Computed values

We ran r²SCAN on HSE06 geometries on a Ca dopant on a Ga site adjacent to an In dopant on a Ga site in gallium nitride GaN (charge +1, spin 1, about Cs symmetry, nucleus: Ga with 4 N at 1.91 to 1.99 Å, 1.99 Å from the atom with the most spin, mean of 2 alike) (remark: the isotropic part lacks core polarization; in a test radical the isotropic part was over 25% off the all-electron value) and found that its isotropic hf interaction constant a of ⁶⁹Ga is -42.2 MHz and its b(⁶⁹Ga) (axial hf term, A∥ = a + 2b) is 0.72 MHz. When Fe in an interstitial position in gallium arsenide GaAs (charge +1, spin 3/2, about C3v symmetry, nucleus: Ga with 4 As at 2.41 to 2.53 Å and 1 Fe at 2.56 Å, 2.56 Å from the atom with the most spin, mean of 3 alike) is calculated with DD-PBE0 on HSE06 geometries (remark: the isotropic part lacks core polarization), the isotropic hf interaction constant a of ⁶⁹Ga is -18.5 MHz and the b(⁶⁹Ga) (axial hf term, A∥ = a + 2b) is -1.38 MHz. We ran DD-PBE0 on HSE06 geometries on a Ga dopant on a Mg site adjacent to a Na dopant on a Mg site in magnesium oxide MgO (charge -1, spin 1/2, about C2v symmetry, nucleus: Ga with 6 O at 2.08 to 2.29 Å, part of the defect and with the most spin) (remark: this charge is never the stable one; the isotropic part lacks core polarization) and found that its isotropic hf interaction constant a of ⁶⁹Ga is 8487 MHz and its b(⁶⁹Ga) (axial hf term, A∥ = a + 2b) is 6.08 MHz. When substitutional Ga adjacent to a lattice vacancy in Ge (at the measured lattice, charge -2, spin 1/2, about Cs symmetry, nucleus: Ga with 3 Ge at 2.43 Å, part of the defect, 3.73 Å from the atom with the most spin) is calculated with PBEsol on HSE06 geometries (remark: probably depends on the cell's size; sensitive to the k-mesh; the isotropic part lacks core polarization), the isotropic hf interaction constant a of ⁶⁹Ga is -6.90 MHz and the b(⁶⁹Ga) (axial hf term, A∥ = a + 2b) is 2.66 MHz.